compound & case & theory & remark & segregation energy from the sixth atomic layer to an adatom's place (negative if favourable) [eV] & segregation energy from the sixth atomic layer to the top atomic layer (a site that bears an adatom) (negative if favourable) [eV] & segregation energy from the sixth atomic layer to the top atomic layer (a threefold site) (negative if favourable) [eV] & segregation energy from the sixth atomic layer to the second atomic layer (negative if favourable) [eV] & segregation energy from the sixth atomic layer to the third atomic layer (negative if favourable) [eV] \\
\hline
2×2 adatom structure of clean Ge(111) & neutral Bi atom on Ge's site, 1.66 nm² surface cell & rev-vdW-DF2//r2SCAN+rVV10 & r2SCAN+rVV10 missed its lab check & -1.48 & -1.09 & -1.27 & -0.69 & -0.38 \\
2×2 adatom structure of clean Ge(111) & neutral In atom on Ge's site, 1.66 nm² surface cell & rev-vdW-DF2//r2SCAN+rVV10 & r2SCAN+rVV10 missed its lab check; may include the trapping of the dopant's carrier & -0.91 & -0.42 & 0.30 & 0.07 & -0.13 \\